Simulation summary

compound & method & result \\
\hline
sample 10 of silicon contacted by amorphous Ti$_{0.50}$Si$_{0.50}$ with the Si atom at site 2 of plane 1 (adjacent to 2 Ti and 2 Si) replaced by Sn & r2SCAN meta-GGA & volume increase due to the dopant 5.99 Å3; residual energy after dopant removal 0.00053 eV; absolute residual volume change after dopant removal 0.13 Å3 \\
amorphous Ti$_{0.50}$Si$_{0.50}$ contact on Si (sample 6) with P in place of the Si atom at site 10 in the film (adjacent to 4 Ti and 4 Si) & HSE06 + SOC & energy of segregation from the bulk -0.83 eV; electron Schottky barrier shift Δφ$_{Bn}$ 0.000 eV \\
Σ = 5 (210) CSL boundary in Cu containing one tight-site vacancy per 2-fold cell & LDA (CP2K, on a learned potential's structure, mesh ang: 28, transmission mesh ang: 130) & RA product 0.177 fΩ m² \\
Si-site Sn at the junction of amorphous Ti$_{0.33}$(Si,Ge)0.67 with Si$_{0.5}$Ge$_{0.5}$ (sample no. 4, layer 3, site no. 2, local environment: 1 Ge, 3 Si) & r2SCAN meta-GGA & volume increase due to the dopant 7.81 Å3; residual energy after dopant removal 0.00070 eV; absolute residual volume change after dopant removal 0.24 Å3 \\
oxygen on Y(0001) at +2% strain & r2SCAN (our DFT code, four layers) & O adatom adsorption energy (1/4 ML) -6.73 eV \\
Cs hop along O–Al–O (Al for Si⁴⁺, a-SiO$_{2}$, model A, around site 79, θ(Si–O–Si) = 137°, 138°) & HSE06 (VASP, on relaxed structures, arrangements: 3) & E$_{form}$ vs. the atom in crystalline Si -12.13 eV \\
S-doped Ru (20$\bar{2}$1) GB (substitutional, tight site) & LDA (VASP, on a learned potential's structure, mesh ang: 32) & segregation energy per defect -0.93 eV; interfacial energy of the grain boundary 0.48 J/m^2 \\
silicon migration by the B–Si³⁺–O pathway (entry 25, boron in place of Si⁰, Si–Si = 2.34 Å, Si–O–Si = 140°) in model A of the interface between (001) silicon and SiO$_{2}$ & HSE06 hybrid DFT & E$_{form}$ vs. the atom in crystalline Si 2.76 eV; reaction energy ΔE for the diffusion step -0.740 eV; activation energy for migration 0.96 eV \\
Σ = 3 (111) boundary in copper with oxygen occupying interstice 1 (2-fold cell) & r2SCAN meta-GGA & segregation energy per defect -0.56 eV; interfacial energy of the grain boundary -0.78 J/m^2; excess volume 0.665 Å; RA product 1.233 fΩ m² \\
Ru (20$\bar{2}$1) grain boundary with interstitial S at site 1 and substitutional O at the loose site & r2SCAN meta-GGA & segregation energy per defect -1.67 eV; interfacial energy of the grain boundary -1.21 J/m^2; excess volume 1.03 Å; RA product 0.925 fΩ m² \\
O2 on a monolayer of Co on Ni(111), with oxygen at 3/8 ML, away from the pair & the mean of r2SCAN and BEEF-vdW & activation barrier for dissociation of O$_{2}$ 0.00 eV; O$_{2}$ dissociative adsorption energy E$_{ads}$ -2.39 eV; electron work function prior to the arrival of O$_{2}$ 6.35 eV \\
S hopping along O-Si⁴⁺-S(for O) in amorphous SiO2, model B (around 70: Si-O-Si 132° and 141°) & HSE06 (CP2K, on relaxed structures, arrangements: 3) & E$_{form}$ vs. the atom in crystalline Si 1.30 eV \\
sample 2 of the junction between Si$_{0.5}$Ge$_{0.5}$ and amorphous Ti$_{0.33}$(Si,Ge)0.67 with In in place of Ge (atomic layer 1, site 3, first coordination shell: 1 Ti, 2 Ge, 1 Si) & r2SCAN meta-GGA & volume increase due to the dopant 1.93 Å3; residual energy after dopant removal -0.00022 eV; absolute residual volume change after dopant removal 0.040 Å3 \\
sample 3 of silicon contacted by amorphous Y$_{0.33}$Si$_{0.67}$ with the Si atom at site 3 of plane 1 (adjacent to 1 Y and 4 Si) replaced by As & r2SCAN (our DFT code, on VASP's structure) & energy of segregation from the bulk -0.77 eV; electron Schottky barrier shift Δφ$_{Bn}$ -0.078 eV \\
a Σ7(123) grain boundary in Rh with H in hole 1 and S in hole 3 and H for its roomy atom and P for its tight atom & r2SCAN (VASP, on a learned potential's structure, coarse mesh, grain ang: 13, relaxed ang: 9) & segregation energy per defect -0.88 eV \\
Sb migration along Si³⁺-O-Si⁴⁺ at the Si(110)/SiO$_{2}$ interface under -1.2% strain (model A, across site 19, Si-O-Si angle 143°) & HSE06 (VASP, on relaxed structures, arrangements: 3, test path: True) & activation energy for migration 0.2 eV \\